Calculated properties

Formula & Space group & Case & Theory & E$_{vac}$ − E$_{CBM}$ [eV] \\
\hline
Mg2Cd2STe3 & Cm & (010) surface, 4.4 Å film & PBEsol & 3.35 \\
(0 1 0)-oriented ordered Sc$_{0.5}$In$_{0.5}$N surface & Pmma & 8.1 Å thick film & SCAN+rVV10 & 3.79 \\